hydroxyl-terminated bixbyite In2O3(111) with 3.4 bridging OH groups per square nanometer, surface In atom (bonded to 5 O; 1.3 Å below the adsorbate-free surface's top heavy atom) beside reacted SiMe3Cl (split into C3H9Si (on O) and Cl (on In)), coverage 0.56 per nm² by HSE06 ΔSCF on r2SCAN+rVV10 geometries (remark: its lab check passed, but had no case like this; other products may be lower) → In 3d5/2 core-level shift with respect to the substrate line 0.27 eV